PBEsol predicts that Rb2KAuO (space group P4/mmm) has a formation energy of -0.65 eV atom⁻¹.